Calculated properties

copper (Cu) (space group No. 225), atomic Cl adsorbate on the (111)-oriented surface, unreconstructed, with the B step (close-packed, with a triangular microfacet), on the vicinal (332) surface with terraces 11.7 Å wide, one Cl per 7.6 Å of step, with Cl at the step, bonded to 1 Cu of the step's edge and 1 Cu of the terrace | DFT (PBEsol) | Δz above the unrelaxed step-edge atoms: 0.30 angstrom | lateral distance from the unrelaxed step edge (positive towards the lower terrace): 2.22 angstrom | closest Cl-Cu contact: 2.25 angstrom
elemental ruthenium (Ru) (space group No. 194), atomic C adsorbate on the (0001)-oriented surface, unreconstructed, with the A step (close-packed, with a square microfacet), on the vicinal (01-19) surface with terraces 10.5 Å wide on average, between A and B steps in turn, one C per 8.1 Å of step, with C at the step, in an hcp hollow, bonded to 2 Ru of the step's foot and 1 Ru of the terrace | DFT (PBEsol) | Δz above the unrelaxed step-edge atoms: -1.01 angstrom | lateral distance from the unrelaxed step edge (positive towards the lower terrace): 2.29 angstrom | closest C-Ru contact: 1.93 angstrom
molybdenum (Mo) (space group No. 229), tin impurity atom on the (110) facet, stepped (5 4 -1) surface without reconstruction, 11.5 Å terraces, step edges parallel to [1-11] and decorated with Sn adatoms 8.1 Å apart | DFT (PBEsol) | Δz above the unrelaxed step-edge atoms: 0.04 angstrom | lateral distance from the unrelaxed step edge (positive towards the lower terrace): 2.55 angstrom | closest Sn-Mo contact: 2.80 angstrom